According to r²SCAN, the 193Ir nuclear gamma resonance (NGR) spectrum of Ba2FeIr3O12 (space group R-3m, rhombohedral) has an Ir isomer shift δ (vs. Ir metal) of 0.20 mm/s. According to r²SCAN, the 193Ir Mössbauer spectrum of Mg3IrPt2In3 (space group P-62m) has an Ir isomer shift δ (vs. Ir metal) of -0.46 mm/s. At the r²SCAN level, the 193Ir Mössbauer spectrum of Rb2Na2IrO4 (space group P21/c) shows an Ir isomer shift δ (vs. Ir metal) of 1.79 mm/s. According to r²SCAN, the 193Ir nuclear gamma resonance (NGR) spectrum of YIrSi2 (space group Cmcm, orthorhombic) has an Ir isomer shift δ (vs. Ir metal) of 1.14 mm/s. At the r²SCAN level, the 193Ir Mössbauer spectrum of IrB (space group P4/nmm) shows an Ir isomer shift δ (vs. Ir metal) of 0.23 mm/s. According to r²SCAN, the 193Ir nuclear gamma resonance (NGR) spectrum of IrZn2 (space group I4/mmm, tetragonal) has an Ir isomer shift δ (vs. Ir metal) of -1.02 mm/s. At the r²SCAN level, the 193Ir Mössbauer spectrum of La6IrGe2 (space group P-62m) shows an Ir isomer shift δ (vs. Ir metal) of 2.11 mm/s. At the r²SCAN level, the 193Ir nuclear gamma resonance (NGR) spectrum of Ba4IrIn (space group C2/c, monoclinic) shows an Ir isomer shift δ (vs. Ir metal) of 2.03 mm/s.